Simulation summary

compound; symmetry; functional; enthalpy of formation [eV per atom]
hexagonal ordered W0.25Mo0.75Ni; P-6m2, #187; DFT (PBE); 0.15